According to PBEsol+SOC, VO$_2$(R) (AFM ↑↓↑↓) has an energy with respect to the calculation started from parallel spins of 60.10 meV per V atom.